Compound, Space group, System, Theory, Electron affinity [eV]
monoclinic CsZnInP2(010) surface, C2/m, film 8.3 angstroms in thickness, LDA, 3.23